the gas-phase reaction CoCp(CO)2 → Co(CO)2 + Cp / a collision-limit estimate on ωB97M-V//PBE0-D3(BJ) (remark: not checked against measurements; unsure, as CCSD(T) disagrees) / common logarithm of an upper bound on the high-pressure-limit rate constant in s⁻¹ at 200 °C: -16.2 / common logarithm of an upper bound on the high-pressure-limit rate constant in s⁻¹ at 300 °C: -9.9 / common logarithm of an upper bound on the high-pressure-limit rate constant in s⁻¹ at 400 °C: -5.5
hydroxylated m-HfO2(-111) slab with 2.3 singly coordinated and 2.3 bridge-bonded OH groups per nm² of surface, surface Hf atom (bonded to 6 O, and to O of the adsorbate; 1.8 Å below the adsorbate-free surface's top heavy atom; one of 2 alike) beside reacted EtCOOH (split into C3H5O2 (on Hf) and H (on O)), adsorbate coverage of 0.76 per nm² / HSE06 ΔSCF on r2SCAN+rVV10 geometries (remark: its lab check passed, but had no case like this; its calibration, in a metal, may not carry over; other products may be lower; less sure for a transition metal in a compound) / E_B(Hf 4f7/2) (adsorbate-free surface E_vac = 0, calibrated to one experimental line): 21.44 eV
Cl substituting for Mo at the coincidence interface of tetragonal MoSi2(110) with N-terminated wurtzite AlN(000-1), one solute atom per 0.71 nm², matched at 4:9 surface cells, rotated by 0.1°, AlN strained by -2.8% and -3.1% / DFT-r2SCAN (remark: not checked against measurements; an idealized interface, with no sites tried inside the AlN; the conductor would break within itself first; the fracture surfaces are metastable) / free-surface segregation energy (substitutional, bulk MoSi2 reference, solute on the MoSi2 fracture face, negative = binding): -10.19 eV
an O vacancy in amorphous In-Ga oxide (In:Ga = 3:1), mean over samples, Fermi level at the conduction band minimum, against ½O2 / HISS (remark: a learned potential made the glass; not checked against measurements) / combined formation (lowest) and long-range migration energy, E_f + E_b, in the +2 charge state: 3.82 eV
the gas-phase reaction WOF4 → WF4 + O / r2SCAN-D4//PBE0-D3(BJ) (remark: not checked against measurements) / molar enthalpy of reaction at 298 K: 726.9 kJ/mol
precursor complex in the gas-phase ligand metathesis of MoO2I2 with AlCl3 giving MoO2ClI and AlCl2I, spin-zero state / ωB97X-D3(BJ) / entropy change from the isolated reactants at 298 K and 1 bar: -171.5 J/(mol K) / r_O–Al (extra reactant–reactant bond): 1.85 angstrom / Mayer bond order of the additional O–Al bond between the two reactants: 0.65 / Hirshfeld partial charge summed over the first reactant's atoms: 0.22 e
an isolated pair of neutral K and Sr atoms, lowest electronic state found, relative to the separate atoms / scalar-relativistic PBE0 (remark: not checked against measurements) / interaction energy at a separation of 0.25 Å: 7879.0 eV / interaction energy at a separation of 0.3 Å: 5164.8 eV / interaction energy at a separation of 0.35 Å: 3595.3 eV / interaction energy at a separation of 0.4 Å: 2561.4 eV / interaction energy at a separation of 0.45 Å: 1815.8 eV / interaction energy at a separation of 0.5 Å: 1324.8 eV
bixbyite indium(III) oxide, fluorine interstitial (F_i), lowest-energy structure taken separately for each charge / DD-r2SCAN (remark: not checked against measurements) / P_min (q = -1, E_F at VBM), lowest principal value of the elastic dipole tensor P_ij (P > 0 for expansion): 4.6 eV / intermediate principal value of the elastic dipole tensor (positive = expansive) for charge state -1, Fermi level at the VBM: 8.8 eV / highest principal component of the elastic dipole tensor, P_max (charge state -1, Fermi level at the valence band maximum, positive for expansion of the host): 8.8 eV